Relaxed structures from a DFT study of SiCl4 adsorbed on Ni-terminated δ-Ni2Si(100) (axes b < a < c) precovered with 7.6 O per nm²

They can include metastable forms and reference structures, such as a clean host or a free molecule. Learned potentials proposed many of the starting structures, and made any amorphous part.

A slab (Cl4Ni48O8Si25), relaxed in rev-vdW-DF2 with the first 32 atoms held:
85
Lattice="10.2355 0 0 -0.551 10.2207 0 0 0 25" pbc="T T F"
Ni 0.311 1.679 6
Ni 7.85 4.234 6
Ni 5.154 6.789 6
Ni 2.457 9.344 6
Ni 4.737 0.949 6.646
Ni 2.041 3.504 6.646
Ni 9.58 6.059 6.646
Ni 6.883 8.614 6.646
Si 9.008 0.055 6.872
Si 6.311 2.61 6.872
Si 3.615 5.165 6.872
Si 0.918 7.72 6.872
Si 2.542 1.332 7.232
Si -0.155 3.887 7.232
Si 7.384 6.443 7.232
Si 4.687 8.998 7.232
Ni 8.507 2.226 7.459
Ni 5.81 4.782 7.459
Ni 3.114 7.337 7.459
Ni 0.417 9.892 7.459
Ni 6.777 0.401 8.104
Ni 4.081 2.956 8.104
Ni 1.384 5.511 8.104
Ni 8.923 8.067 8.104
Ni 0.762 2.154 8.508
Ni 8.3 4.709 8.508
Ni 5.604 7.264 8.508
Ni 2.907 9.819 8.508
Ni 9.268 0.329 9.154
Ni 6.571 2.884 9.154
Ni 3.874 5.439 9.154
Ni 1.178 7.994 9.154
Si 2.27 3.761 9.285
Si 4.973 1.239 9.444
Si 9.838 6.315 9.449
Si 7.143 8.868 9.366
Si 8.752 2.519 9.749
Si 3.396 7.578 9.74
Si 6.069 5.062 9.797
Si 0.668 10.155 9.766
Ni 2.76 1.587 9.945
Ni 4.942 9.283 9.947
Ni 0.093 4.149 10.018
Ni 7.661 6.708 9.961
Ni 4.454 3.447 10.543
Ni 1.836 5.96 10.536
Ni 7.229 0.859 10.566
Ni 9.396 8.458 10.587
Ni 7.93 4.339 10.935
Ni 5.365 6.946 10.947
Ni 0.322 1.748 11.004
Ni 2.553 9.324 10.95
Ni 2.007 3.504 11.524
Ni 6.923 8.778 11.611
Ni 4.484 1.029 11.712
Ni 9.595 6.168 11.714
Si 6.192 2.669 11.827
Si 3.562 5.064 12.031
Si 9.058 0.161 12.055
Ni 3.25 7.251 12.132
Si 1.076 7.715 12.08
Ni 0.454 9.961 12.145
Ni 8.401 2.406 12.198
Ni 5.763 4.829 12.219
Si 4.65 9.208 12.261
Si -0.028 3.549 12.808
Ni 1.547 5.604 12.924
Ni 6.64 0.69 12.959
Si 1.764 1.653 12.965
Ni 4.143 3.079 13.024
Ni 8.993 8.307 13.115
Si 5.927 7.087 13.246
O -0.222 5.083 13.378
O 8.489 0.878 13.461
O 3.286 1.42 13.489
O 7.241 8.012 13.529
O 0.553 8.508 13.483
O 4.587 8.115 13.608
O 5.947 5.654 13.945
O 0.83 2.634 13.961
Cl 5.939 0.58 15.255
Cl 4.364 3.527 15.425
Cl 7.714 3.415 15.616
Si 6.003 2.475 16.097
Cl 5.818 2.238 18.103

A slab (Cl4Ni48O8Si25), relaxed in rev-vdW-DF2 with the first 32 atoms held:
85
Lattice="10.2355 0 0 -0.551 10.2207 0 0 0 25" pbc="T T F"
Ni 0.311 1.679 6
Ni 7.85 4.234 6
Ni 5.154 6.789 6
Ni 2.457 9.344 6
Ni 4.737 0.949 6.646
Ni 2.041 3.504 6.646
Ni 9.58 6.059 6.646
Ni 6.883 8.614 6.646
Si 9.008 0.055 6.872
Si 6.311 2.61 6.872
Si 3.615 5.165 6.872
Si 0.918 7.72 6.872
Si 2.542 1.332 7.232
Si -0.155 3.887 7.232
Si 7.384 6.443 7.232
Si 4.687 8.998 7.232
Ni 8.507 2.226 7.459
Ni 5.81 4.782 7.459
Ni 3.114 7.337 7.459
Ni 0.417 9.892 7.459
Ni 6.777 0.401 8.104
Ni 4.081 2.956 8.104
Ni 1.384 5.511 8.104
Ni 8.923 8.067 8.104
Ni 0.762 2.154 8.508
Ni 8.3 4.709 8.508
Ni 5.604 7.264 8.508
Ni 2.907 9.819 8.508
Ni 9.268 0.329 9.154
Ni 6.571 2.884 9.154
Ni 3.874 5.439 9.154
Ni 1.178 7.994 9.154
Si 9.826 6.326 9.348
Si 4.995 1.213 9.424
Si 2.297 3.786 9.389
Si 7.125 8.862 9.368
Si 8.776 2.472 9.71
Si 3.371 7.635 9.72
Si 0.666 10.189 9.718
Si 6.08 5.031 9.821
Ni 7.615 6.667 9.935
Ni 2.813 1.647 9.991
Ni 0.086 4.154 9.954
Ni 4.954 9.261 10.006
Ni 1.795 5.952 10.548
Ni 9.346 8.477 10.503
Ni 7.175 0.935 10.569
Ni 4.512 3.488 10.626
Ni 2.492 9.518 10.928
Ni 0.374 1.807 11.042
Ni 7.908 4.115 11.014
Ni 5.191 6.865 10.96
Ni 9.505 6.051 11.561
Ni 7.007 8.427 11.626
Ni 4.763 0.927 11.68
Ni 2.13 3.61 11.658
Si 8.489 10.212 11.803
Si 0.88 7.737 11.882
Ni 3.116 7.487 12.04
Si 6.298 2.579 12.14
Si 3.632 5.34 12.094
Ni 0.423 9.903 12.115
Si 9.983 3.849 12.243
Ni 5.932 4.772 12.249
Si 2.474 1.292 12.299
Ni 8.621 2.111 12.451
Ni 7.1 0.263 12.923
Si 5.047 8.378 12.87
Ni 1.459 5.869 13.005
Ni 9.099 8.205 12.97
Ni 4.192 3.039 13.137
O 4.734 9.951 13.265
O 0.906 4.069 13.382
O 4.367 4.869 13.522
O 7.251 5.412 13.453
O 7.069 2.093 13.561
O 3.081 1.714 13.748
Si 7.159 6.952 13.835
O 5.683 7.58 14.207
O 8.41 7.637 14.573
Cl 0.694 9.612 15.305
Cl 1.416 6.286 15.366
Si 1.647 8.13 16.318
Cl 3.618 8.548 16.441
Cl 0.812 7.9 18.152

A slab (Ni48O8Si24), relaxed in rev-vdW-DF2 with the first 32 atoms held:
80
Lattice="10.2355 0 0 -0.551 10.2207 0 0 0 25" pbc="T T F"
Ni 0.311 1.679 6
Ni 7.85 4.234 6
Ni 5.154 6.789 6
Ni 2.457 9.344 6
Ni 4.737 0.949 6.646
Ni 2.041 3.504 6.646
Ni 9.58 6.059 6.646
Ni 6.883 8.614 6.646
Si 9.008 0.055 6.872
Si 6.311 2.61 6.872
Si 3.615 5.165 6.872
Si 0.918 7.72 6.872
Si 2.542 1.332 7.232
Si -0.155 3.887 7.232
Si 7.384 6.443 7.232
Si 4.687 8.998 7.232
Ni 8.507 2.226 7.459
Ni 5.81 4.782 7.459
Ni 3.114 7.337 7.459
Ni 0.417 9.892 7.459
Ni 6.777 0.401 8.104
Ni 4.081 2.956 8.104
Ni 1.384 5.511 8.104
Ni 8.923 8.067 8.104
Ni 0.762 2.154 8.508
Ni 8.3 4.709 8.508
Ni 5.604 7.264 8.508
Ni 2.907 9.819 8.508
Ni 9.268 0.329 9.154
Ni 6.571 2.884 9.154
Ni 3.874 5.439 9.154
Ni 1.178 7.994 9.154
Si 4.976 1.221 9.305
Si 2.265 3.762 9.335
Si 9.841 6.317 9.432
Si 7.143 8.87 9.378
Si 8.747 2.516 9.755
Si 6.063 5.066 9.803
Si 3.389 7.57 9.75
Si 0.666 10.161 9.79
Ni 2.762 1.576 9.932
Ni 4.935 9.272 9.949
Ni 0.081 4.144 10.04
Ni 7.668 6.716 9.958
Ni 7.235 0.838 10.519
Ni 4.439 3.448 10.52
Ni 1.829 5.94 10.535
Ni 9.412 8.501 10.611
Ni 7.902 4.332 10.947
Ni 5.367 6.948 10.943
Ni 0.291 1.727 11.028
Ni 2.541 9.313 10.976
Ni 4.586 1.013 11.514
Ni 1.951 3.417 11.586
Ni 6.909 8.774 11.623
Ni 9.566 6.2 11.687
Si 6.162 2.676 11.837
Si 9.072 0.14 12.108
Si 3.484 4.975 12.068
Ni 3.246 7.193 12.126
Si 1.072 7.736 12.076
Ni 8.351 2.37 12.172
Ni 5.676 4.816 12.227
Ni 0.501 10.033 12.249
Si 4.591 9.214 12.295
Si -0.132 3.571 12.814
Ni 6.605 0.668 12.876
Ni 4.043 2.893 12.935
Ni 1.486 5.597 12.908
Ni 8.99 8.288 13.129
Si 1.671 1.709 13.271
O 9.928 5.13 13.319
Si 5.89 7.049 13.264
O 8.373 0.836 13.474
O 7.23 7.946 13.496
O 0.554 8.493 13.497
O 4.556 8.082 13.605
O 5.863 5.605 13.95
O 3.106 1.768 14.02
O 0.558 2.677 14.061
